DFT results

- a-InGaZnO4 (low density, 5.53 g/cc), Zn atom (bonded to 4 O; 2.97 Å from the defect) at interstitial H (charge -1; as H on metal; nearest metals Zn at 1.6 Å, Ga at 2.0 Å, Zn at 3.0 Å, Zn at 3.1 Å and In at 3.2 Å): LAK on r2SCAN geometries (remark: such values missed their lab check; a learned potential made the glass; usually not the lowest form at this charge) C_Q(⁶⁷Zn) -21.9 MHz
- amorphous InZnO_x (In/Zn = 1/3), Zn atom (bonded to 4 O; 2.47 Å from the defect) at interstitial H (charge +1; as a hydroxyl; nearest metals Zn at 2.5 Å, Zn at 2.5 Å, Zn at 2.5 Å, Zn at 2.6 Å and Zn at 2.7 Å): r²SCAN (remark: such values missed their lab check; a learned potential made the glass) C_Q(⁶⁷Zn) -11.5 MHz, quadrupole asymmetry parameter η 0.07
- amorphous indium gallium zinc oxide with an atomic ratio of In:Ga:Zn = 5:1:6, Zn atom (bonded to 4 O; 3.12 Å from the defect) at an O vacancy (charge 0; the missing O was bonded to 2 In and 2 Zn; nearest metals Zn at 1.7 Å, In at 1.8 Å, In at 2.0 Å, Zn at 2.4 Å and Zn at 3.1 Å): HSE06 on r2SCAN geometries (remark: such values missed their lab check; a learned potential made the glass) C_Q(⁶⁷Zn) -16.0 MHz
- amorphous indium gallium zinc oxide with an atomic ratio of In:Ga:Zn = 1:1:2, Zn atom (bonded to 4 O; 2.59 Å from the defect) at interstitial H (charge +1; as a hydroxyl; nearest metals Zn at 2.3 Å, In at 2.5 Å, Zn at 2.6 Å, In at 2.7 Å and Zn at 3.2 Å): r²SCAN (remark: such values missed their lab check; a learned potential made the glass; the sign means little, as η is near 1) C_Q(⁶⁷Zn) 20.3 MHz, quadrupole asymmetry parameter η 0.97
- amorphous indium gallium zinc oxide with an atomic ratio of In:Ga:Zn = 2:1:1, Zn atom (with a share of the trapped electrons; neighbours O at 2.00, 2.00 and 2.02 Å; nearest metal In at 2.85 Å; 1.43 Å from the defect) at an O vacancy (charge 0; the missing O was bonded to 2 In, 1 Ga and 1 Zn; nearest metals Zn at 1.4 Å, In at 2.3 Å, In at 2.4 Å, Ga at 2.4 Å and Zn at 3.5 Å): r²SCAN (remark: such values missed their lab check; a learned potential made the glass; it may ionize in a larger cell; the sign means little, as η is near 1) C_Q(⁶⁷Zn) -16.3 MHz, quadrupole asymmetry parameter η 0.92